| Formula | Symmetry | Functional | B0 [GPa] |
|---|---|---|---|
| Ta-Co compound Ta7Co | Im-3m, No. 229 | PET-OMat-S (machine-learned potential) | 190 |